DFT results

Compound & Space group & Case & Theory & Remark & Result \\
\hline
Ca$_{2}$PtGaO$_{6}$ & R$\bar{3}$, no. 148 & under 8 GPa pressure & PBEsol & - & DOS within ~0.2 eV of E$_{F}$ 0.485 states/eV per atom \\
TaNb2Au6 & R-3m & - & r2SCAN+SOC & - & DOS within ~0.2 eV of E$_{F}$ 0.277 states/eV per atom \\
Ti3W2Ru & P4/mmm & - & HSE06 & - & DOS within ~0.2 eV of E$_{F}$ 0.821 states/eV per atom \\
LaYIr$_{4}$ & F$\bar{4}$3m, no. 216 & - & PBEsol & doubtful: the average over energy may be far from the value at the Fermi level itself, and can even change the other way & DOS within ~0.2 eV of E$_{F}$ 0.650 states/eV per atom \\
Ba$_{2}$Rh$_{2}$Zn & R$\bar{3}$m, no. 166 & - & r2SCAN & doubtful & DOS within ~0.2 eV of E$_{F}$ 0.600 states/eV per atom \\
PtCu$_{2}$Al & F$\bar{4}$3m, no. 216 & - & WC & - & DOS within ~0.2 eV of E$_{F}$ 0.313 states/eV per atom; ⟨v$_{F}$⟩ 10.29 10⁵ m/s \\
Zr2RhNiCu2Al2 & P-4m2 & - & r2SCAN+rVV10 & - & DOS within ~0.2 eV of E$_{F}$ 0.586 states/eV per atom \\
HfCrSi$_{2}$C$_{4}$ & P3m1, no. 156 & - & TPSS & - & DOS within ~0.2 eV of E$_{F}$ 0.144 states/eV per atom; spin polarization ratio near the Fermi energy 8.00 %; largest on-site spin moment 1.931 Bohr magnetons \\
MgSrCu$_{2}$ & P6$_{3}$/mmc, no. 194 & with the lattice vectors of MgLaCu$_{2}$ & optB88-vdW & - & DOS within ~0.2 eV of E$_{F}$ 0.448 states/eV per atom \\
SrPdSb & P$\bar{6}$m2, no. 187 & +2% [1$\bar{1}$00] uniaxial strain & rev-vdW-DF2 & - & DOS within ~0.2 eV of E$_{F}$ 0.528 states/eV per atom; ⟨v$_{F}$⟩ 5.608 10⁵ m/s; strain-induced change in total energy 2.633 meV/atom; uniaxial tensile stress (negative in compression) 1.501 GPa \\
C11b Cr2Al & I4/mmm & - & PBEsol & - & DOS within ~0.2 eV of E$_{F}$ 0.858 states/eV per atom; ⟨v$_{F}$⟩ 2.710 10⁵ m/s \\
YAu$_{2}$Ge$_{2}$ & I4/mmm, no. 139 & under 6 GPa pressure & HSEsol & - & DOS within ~0.2 eV of E$_{F}$ 0.165 states/eV per atom \\
HfPd2Ni & I4/mmm & - & HISS & - & DOS within ~0.2 eV of E$_{F}$ 0.298 states/eV per atom; ⟨v$_{F}$⟩ 6.561 10⁵ m/s \\
TiMoGe$_{2}$Si$_{2}$ & Amm2, no. 38 & +1% [001] uniaxial strain & SOGGA & - & DOS within ~0.2 eV of E$_{F}$ 0.416 states/eV per atom; strain-induced change in total energy 1.364 meV/atom; uniaxial tensile stress (negative in compression) 3.205 GPa \\
Ca$_{2}$Mg$_{3}$Pd$_{2}$ & C2/m, no. 12 & +1% equibiaxial strain in (001) & r2SCAN & - & DOS within ~0.2 eV of E$_{F}$ 0.488 states/eV per atom; strain-induced change in total energy 1.082 meV/atom; mean in-plane stress σ$_{∥}$ (positive = tensile) 0.698 GPa \\
Ti$_{4}$Mo$_{3}$Pt & Pmmm, no. 47 & - & HSE06 & - & DOS within ~0.2 eV of E$_{F}$ 0.863 states/eV per atom \\